Computed values

We ran rev-vdW-DF2 on r2SCAN+rVV10 geometries on the reaction Si-O + NH3 → Si-NH2 + H-O of one molecule with one Si-O bond in normal-density amorphous SiO2 generated by bond switching (for the bond with the lowest-energy transition state found) (remark: barely checked against measurements; the glass is a bond-switching model; probably about 0.2 eV too low, to judge by coupled cluster on molecules) and found that its activation energy Ea from the lowest-energy pre-reaction state at the bond is 0.95 eV.
We ran scalar-relativistic MP2 on the zirconium–cadmium neutral-atom pair in isolation (lowest electronic state found, unrestricted calculation) (remark: unlike r2SCAN's) and found that its N↑ − N↓ at 0.45 Å separation is 4 and its N↑ − N↓ at 0.5 Å separation is 4.
We ran PBE0-D3(BJ)//ωB97X-D3(BJ) on the gas-phase dissociation GaHFCl → GaHCl + F (remark: not checked against measurements) and found that its energy required to break the bond at T = 0 K is 5.27 eV.
We ran r2SCAN+rVV10 on a (0001) slab in vacuum with 7 cation layers cleaved from bulk wurtzite AlN (space group P6_3mc) (OH⁻/H⁺ adsorbed on the positive/negative polar surface, 3 of each per 2×2 supercell of area 33 Å²) (remark: the same calculation in HSE06 missed its lab check; sensitive to the arrangement of H; the k-mesh can miss a band edge) and found that its ionization energy from the bulk VBM at the positive polar surface is 6.00 eV and its ionization energy from the bulk VBM at the negative polar surface is 4.12 eV.
We ran transition-state theory on rev-vdW-DF2//r2SCAN+rVV10 on the reaction Cl* + Si2H6 → SiH3* + SiH3Cl on Si0.5Ge0.5(100)-(2×1) slab with one Cl adsorbed on each atom of the surface dimers (10 Pa gas pressure, 1.22 nm² cell) (remark: this method missed its lab check on sticking probabilities; a lower, reacted state exists; one random arrangement of the alloy; with estimated vibrations) and found that its log10(r_net / s⁻¹) per site at 150 °C, competing reactions neglected is -16.9, its log10(r_net / s⁻¹) per site at 250 °C, competing reactions neglected is -13.6, its log10(r_net / s⁻¹) per site at 350 °C, competing reactions neglected is -11.3 and its log10(r_net / s⁻¹) per site at 450 °C, competing reactions neglected is -9.6.
We ran hybrid DFT (HSE06) on Hg replacing Ga (Hg_Ga) in InGaZnO4 (indium gallium zinc oxide) (#10) (Ga and Zn ordered in rows, charge 0, spin 1/2, about Cs symmetry, nucleus: Ga with 5 O at 1.90 to 2.02 Å, 1.93 Å from the atom with the most spin) (remark: the isotropic part lacks core polarization) and found that its gallium-69 hyperfine parameter along the principal axis of weakest coupling is -42.4 MHz, its middle principal value of A(⁶⁹Ga) by magnitude is -42.9 MHz and its principal value of A(⁶⁹Ga) with the greatest magnitude is -43.9 MHz.
When the Ru/o-Hf0.5Zr0.5O2/Ru stack in short circuit ((111)-oriented Pca2_1 film, (0001)-oriented metal) (6 cation planes thick, ordered alloy, hcp Ru strained to fit the film, abrupt single-domain model, polarization counted from cubic fluorite, polarized from bottom to top, with one O vacancy just above cation plane 1 from the bottom (by its place in the cubic fluorite), on a site that is threefold in the bulk, one per 45 Å², neutral cell, planes counted from the interface that the polarization points away from) is calculated with r2SCAN+rVV10 (remark: not checked against measurements), the DOS at the Fermi level in cation layer 1 is 0.15 per eV per cation, the DOS at the Fermi level in cation layer 2 is 0.0061 per eV per cation, the DOS at the Fermi level in cation layer 3 is 0.00027 per eV per cation, the DOS at the Fermi level in cation layer 4 is 0.00036 per eV per cation, the DOS at the Fermi level in cation layer 5 is 0.0065 per eV per cation and the DOS at the Fermi level in cation layer 6 is 0.13 per eV per cation.
We ran hybrid DFT (HSE06) on H migration by the interstitial mechanism in hexagonal La2O3 (P-3m1) (path: the lowest for long-range travel within one plane, charge -1) (remark: not checked against measurements) and found that its barrier height for migration is 1.23 eV, its pressure derivative of the migration barrier, dE_m/dP is 11.6 Å^3, its dE_m/dε for in-plane biaxial strain, (001) plane (ε > 0 in tension) is 51 meV/%, its lowest (signed) strain coefficient of the migration energy among orientations, under uniaxial tension along [100] is -97 meV/% and its largest (most positive) strain coefficient of the migration energy among orientations, under uniaxial tension along [100] is 62 meV/%.
When the gas-phase reaction Al2Cl6 → 2 AlCl3 is calculated with r2SCAN+rVV10//PBE0-D3(BJ) (remark: not checked against measurements), the heat of dissociation at 298 K is 133.7 kJ/mol.
When Mo-doped W(100) (one substitutional dopant, site 4.6 Å below the surface) is calculated with rev-vdW-DF2, the Mo height above the topmost atoms of the clean surface is -4.65 Å, the Mo offset from the lattice site is 0.00 Å, the shortest Mo–W distance is 2.72 Å, the Bader net atomic charge Q(Mo) is 0.12 e and the max. host atom displacement is 0.00 Å.
We ran hybrid DFT (HSE06) on an O vacancy in amorphous In-Ga-Zn oxide (In:Ga:Zn = 1:3:6) (mean over samples, Fermi level at the conduction band minimum, against ½O2) (remark: a learned potential made the glass; not checked against measurements) and found that its E_form,min + E_mig (long-range), charge +2 is 4.16 eV.
We ran transition-state theory on HSE06-D3(BJ)//r2SCAN+rVV10 on the reaction PH3(g) → PH2* + H* (dissociative adsorption; PH2 goes to the Ge atom and H to the Sn atom) at the two atoms of one dimer (bare Ge and bare Sn) on otherwise H-covered Ge(001)-2×1 (2.56 nm² cell) (remark: r2SCAN+rVV10 missed its lab check on barriers) and found that its log10 of the reaction rate per free site in s⁻¹ from the gas at 1 Torr and 300 °C is 2.2, its log10 of the reaction rate per free site in s⁻¹ from the gas at 1 Torr and 400 °C is 2.2, its log10 of the reaction rate per free site in s⁻¹ from the gas at 1 Torr and 500 °C is 2.2, its log10(k/s⁻¹) from the adsorbed state at 300 °C is 3.3, its log10(k/s⁻¹) from the adsorbed state at 400 °C is 4.6 and its log10(k/s⁻¹) from the adsorbed state at 500 °C is 5.6.
We ran transition-state theory on r2SCAN+rVV10 on the reaction Hf-O + H2 → Hf-H + H-O of one molecule with one Hf-O bond in non-crystalline HfO2 (at one representative 2 Å Hf–O bond, attacked Hf coordinated by 5 O, leaving O by 4 Hf at 102°, 108° and 123° to that bond) (remark: not checked against measurements; a learned potential made the glass; other bonds change too; the search is unsure in glasses with a metal; rough, as the saddle's unstable mode wasn't resolved; the attacked bond doesn't fully break; a higher saddle may lie on the way; no tunnelling or back reaction) and found that its lg r at 400 °C (reaction frequency r per bond in s⁻¹, gas uptake equilibrated at 1 bar) is -9.7 and its lg r at 900 °C (reaction frequency r per bond in s⁻¹, gas uptake equilibrated at 1 bar) is -3.0.
When one HCl molecule in a-SiC:H with 42 at.% H (modeled as Si40C44H60) (static structure, most stable location in one simulation box, center-to-nearest-atom distance in undisturbed glass: 2.25 Å, shortest contact: H···C 1.79 Å) is calculated with r2SCAN+rVV10 (remark: the glass is a bond-switching model; for the intact gas, which may also react with the glass), the harmonic wavenumber ν̃ of the highest-frequency guest mode in a rigid glass matrix is 1910 cm^-1, the harmonic wavenumber ν̃ of the 2nd highest guest mode in a rigid glass matrix is 720 cm^-1, the 3rd highest harmonic vibrational wavenumber of the guest in the rigid glass is 660 cm^-1, the 4th highest harmonic frequency of the guest (host atoms fixed) is 200 cm^-1, the 5th highest harmonic frequency of the guest (host atoms fixed) is 130 cm^-1 and the 6th highest harmonic frequency of the guest (host atoms fixed) is 90 cm^-1.
We ran r2SCAN+rVV10 on the etch step HCl(g) → Cl (on 1 Si) + H (on 1 N) (HCl splitting its H-Cl bond, starting over Si and N) on β-Si3N4(10-10) surface without terminating groups (1.32 nm² supercell) and found that its zero-point contribution to the activation barrier measured from the adsorbed reactant is -0.01 eV, its zero-point energy difference, transition state minus isolated reactants is 0.05 eV and its zero-point contribution to the adsorption energy of the reactant is 0.06 eV.
When the gas-phase dissociation NEtMe → CH3NCHCH3 + H (parent molecule: ethylmethylaminyl radical) is calculated with ωB97M-V//ωB97X-D3(BJ) (remark: not checked against measurements), the energy required to break the bond at T = 0 K is 1.26 eV.
We ran binary-encounter-Bethe (BEB) theory on Hartree-Fock orbitals with an ωB97M-V threshold on gaseous Zr(NH2)2 (name: diamidozirconium) (remark: not checked against measurements; its ionization threshold is unsure; Hartree-Fock's electronic state may differ from DFT's; a ground state's spin is unsure; spin-contaminated) and found that its σ_max (total electron-impact ionization) is 10.9 Å² and its energy of the electron-impact ionisation cross-section maximum is 65 eV.
We ran DFT (r2SCAN) on an O atom (neighbours Ga at 1.88 Å (which has 4 O), Ga at 1.88 Å (4 O), Ga at 1.92 Å (3 O); 2.96 Å from the defect) at an O vacancy holding one H (charge 0; as H on metal; the missing O was bonded to 2 Ga and 1 Zn; nearest metals Ga at 1.6 Å, Ga at 1.8 Å, Zn at 2.2 Å, Ga at 2.9 Å and Ga at 3.1 Å) in Ga-Zn-O in the amorphous phase (Ga:Zn at. ratio 5:1) (remark: a learned potential made the glass; it may ionize in a larger cell; this form is never the stable one in HSE06) and found that its Ns↑ − Ns↓ in the atom's PAW sphere is 0.007 electrons and its spin-up minus spin-down p occupancy of the atom's PAW sphere is 0.056 electrons.
We ran HISS on Mg_In-H complex near the a-Al2O3/a-In3GaZn2O8 interface (2.4 angstroms inside the In3GaZn2O8 (amorphous) from interface 1) (remark: one site in one model; shallow levels aren't counted) and found that its lowest-formation-energy charge state with the Fermi level at the valence band edge of amorphous In3GaZn2O8 is 2 e and its stable charge state with the Fermi level at the conduction band minimum of a-In3GaZn2O8 is 0.00 e.
When an R-type MoS2 homobilayer with AbA BcB stacking (stacking written from the bottom layer up, anion sites capitalized) is calculated with HSE06 on r2SCAN+rVV10 geometries (remark: not checked against measurements), the calculated energy gap is 1.72 eV.
We ran r2SCAN on r2SCAN+rVV10 geometries on the reaction Si-CH3 + H2S → Si-SH + CH4 of one molecule with one Si-CH3 bond in amorphous SiCN:H dielectric whose H atomic fraction is 39% (represented by Si36N22C28H54) (one representative bond, r = 1.85 Å, attacked atom Si (neighbors H ×1, N ×2, C ×1), leaving atom C (neighbors H ×3, Si ×1, angles to the bond 110°/111°/111°)) (remark: not checked against measurements; the glass is a bond-switching model) and found that its energy of the molecular precursor state relative to the gas-phase molecule plus the empty glass is -0.19 eV.
When C on Ga's site in zinc-blende GaP (F-43m) (with the pure elements as reservoirs) is calculated with r2SCAN with HSE06 band edges (remark: not checked against measurements), the formation energy for EF in the middle of the band gap is 4.96 eV and the ground-state defect charge for EF − EV = Eg/2 is 0.00 e.
When Si(OSiH3)(CH3)2–OSiH3 + HF2⁻(aq) (Si–O cleavage, low-k SiCOH cluster model) (3 additional explicit water molecules, 1 M etchant, associative mechanism) is calculated with ωB97M-V/C-PCM//B3LYP-D4 (remark: this method missed its lab check), the reactant-complex free energy at 25 °C, referenced to the free reactants is 37.5 kJ/mol, the free energy of the Si–F bond-forming transition state TS1 relative to the isolated reactants at 25 °C is 85.8 kJ/mol, the G_rel of the intermediate (adduct, 25 °C, separated reactants as reference) is 59.7 kJ/mol, the ΔG‡ of the second TS (Si–O scission with H transfer, 25 °C) measured from the separated reactants is 75.8 kJ/mol and the ΔG of the product complex vs. separated reactants (25 °C) is 44.9 kJ/mol.
When the transition state of the gas-phase oxidative addition Rh(C2H4)(acac) + Si2H6 → Rh(C2H4)(SiH3)2(acac) (singlet path; acac: acetylacetonate) is calculated with ωB97X-D3(BJ), the unsigned imaginary frequency νi is 460 cm^-1, the r(Rh–H) for the extra bond linking the two reactants is 1.95 Å, the Mayer bond index of the additional Rh–H bond joining the two reactants is 0.20 and the sum of Hirshfeld charges on the atoms of the first reactant is 0.13 e.
When a bilayer of GaSe-type In2SSe (Se-In-In-S from the bottom) on InSe in AbbA BccB stacking (site letters run upward, cations lowercase and anions uppercase, layers constrained to equal in-plane lattice constants) is calculated with DFT (LDA) (remark: not checked against measurements), the van der Waals gap (distance between facing atomic planes) is 2.891 Å, the ΔV (top vacuum − bottom vacuum) is -221.1 mV, the interlayer shear frequency ωS in the rigid-layer model is 14.2 cm^-1 and the interlayer breathing frequency ωLB in the rigid-layer model is 25.3 cm^-1.
We ran r2SCAN+rVV10 on a C atom (in C9H24HfN3; bonded to 3 H and C; one of 3 alike) of the adsorbed product of the step Si-H* + Hf(NEtMe)4 → Si-Hf(NEtMe)3* + HNEtMe on H–Si(111) (one Si–H bond per top-layer atom) (adsorbed at a surface density of 0.87 × 10¹⁴ per cm²) (remark: the product may have lower forms) and found that its r(C-H) is 1.09 Å, its length of the C–C bond is 1.53 Å and its vertical distance above the highest heavy atom of the adsorbate-free surface is 3.9 Å.
We ran DFT (r2SCAN) on H trapped at a vacancy of C in MoC (P-6m2) (H next to 6 Mo and 8 C) (remark: rough, from a coarse k-mesh) and found that its defect relaxation volume is -0.1 Å^3.
When intermetallic YPdIn (#189) (crystal structure from r2SCAN) is calculated with r2SCAN + Boltzmann transport with a constant mean free path (remark: this method missed its lab check; may not be converged; so anisotropic that a polycrystal's value can lie far from the mean), the ordinary Hall effect (OHE) coefficient in a weak a-axis magnetic field at 295 K (negative for electrons) is 0.436 ×10⁻¹⁰ m³/C, the ordinary Hall coefficient R0 in the low-field limit (T = 295 K, H ∥ c, negative for electrons) is 6.56 ×10⁻¹⁰ m³/C and the ordinary ⟨RH⟩ (295 K, B → 0, orientation average) is 2.48 ×10⁻¹⁰ m³/C.
When the gallium–germanium neutral-atom pair in isolation (CM-frame energies, classical scattering off the repulsive wall of the lowest electronic state found) is calculated with scalar-relativistic Hartree-Fock (remark: not checked against measurements), the transport cross section at 100 eV is 3.71 Å², the transport cross section at 300 eV is 2.34 Å², the transport cross section at 1000 eV is 1.30 Å² and the transport cross section at 3000 eV is 0.663 Å².
We ran PBE0-D3(BJ)//ωB97X-D3(BJ) on the gas-phase reaction Ru(C2H5)Cp(CO)2 + Si(OH)4 → Ru(OSi(OH)3)(C2H5)(CO)2 + CpH (second reactant: a molecular model of a silanol, in a model with no Si-H; surface modeled: silica) (remark: not checked against measurements; the saddle lies below the separated products; another of the model's groups binds in the highest saddle, which may lie too low; part of the path wasn't followed, so the barrier may be higher) and found that its enthalpy barrier at 298 K with respect to the free reactants on the singlet potential energy surface is 107.0 kJ/mol.
When a free-standing (101) film of 8 cation layers cut from non-polar orthorhombic (Pbcn) ZrO2 (indexed on a 5.0 × 5.6 × 5.2 Å cell, with 2 H2O taken up on each face per 41 Å² cell) is calculated with r2SCAN+rVV10 (remark: not checked against measurements), the energy of the parent bulk crystal relative to the bulk monoclinic (P21/c) phase is 142.5 meV per cation.
When the gas-phase reaction SiF3(OSiH3) → SiF2(OSiH3) + F is calculated with a collision-limit estimate on r2SCAN-D4//PBE0-D3(BJ) (remark: not checked against measurements), the log10 of an upper bound on the high-pressure rate constant in s⁻¹ at 200 °C is -55.9, the log10 of an upper bound on the high-pressure rate constant in s⁻¹ at 300 °C is -43.1 and the log10 of an upper bound on the high-pressure rate constant in s⁻¹ at 400 °C is -34.1.